Calculated properties

compound  space group  functional  result
Gd3O2Cl5  P21/m, #11  r2SCAN+rVV10  formation enthalpy -3.1 eV atom⁻¹
Rb2ZnSiO4  Pc, #7  GGA-PBE  magnetization M 0.0 Bohr magnetons per atom
CuSi2O5  Imma  r²SCAN  mass density 2.13 g cm⁻³; ΔE vs. competing phases 55 meV per atom; cohesive energy Ec 5.83 eV atom⁻¹
Hf2WN2  I4/mmm, #139  r²SCAN  magnetization M 0.0 Bohr magnetons per atom